First-principles data

Crystal & Symmetry & System & Functional & Quadrupole coupling eQVzz/h of ⁷⁵As [MHz] & Net spin on the atom (in its Voronoi cell) [electrons] \\
\hline
zinc-blende GaAs & F-43m & interstitial W, charge +2, spin 1, about C3v symmetry, nucleus: As with 4 Ga at 2.50 to 2.53 Å and 1 W at 2.78 Å, 2.78 Å from the atom with the most spin, mean of 3 alike & DD-PBE0 on HSE06 geometries & 28.9 & 0.085 \\